Calculated properties

When the reaction SiCl2(g) + Cl* → SiCl3* (insertion in a surface bond) at a surface Si atom on Cl-covered pseudomorphic Si0.75Ge0.25(001)-2×1 with the in-plane lattice of Si, film strain −1.0% (cell cross-section 2.36 nm² parallel to the surface) is calculated with r2SCAN+rVV10 (remark: not checked against measurements; one random arrangement of the alloy), the activation barrier relative to the adsorbed state is 0.28 eV, the ΔE_TS with reactants at infinite separation as reference is 0.01 eV, the backward reaction barrier is 1.71 eV and the max(E_j − E_i) over all states i and later states j of the reaction path is 0.28 eV.
When the reaction Si(nPr)Cl3 → SiC3H7Cl* + Cl* + Cl* (in which further bonds part too; Si(nPr)Cl3 = trichloro(propyl)silane) on Ru (0001), bare (cell footprint 1.01 nm²) is calculated with r2SCAN+rVV10 (remark: this method missed its lab check on barriers), the activation energy from the adsorbed state is 0.38 eV and the ΔE‡ relative to the separated reactants is -0.73 eV.